{"formula": "BaCaCdSb2", "sg": "No. 36", "case": "neutral Sb on the Cd site, supercell of 30 atoms", "xc": "DFT (PBEsol)", "remark": "doubtful: the moment doesn't fit the electron count, so bands are partly filled on this k-mesh", "net μ_spin per cell [Bohr magnetons]": 0.619, "maximum site-projected spin moment [Bohr magnetons]": 0.097}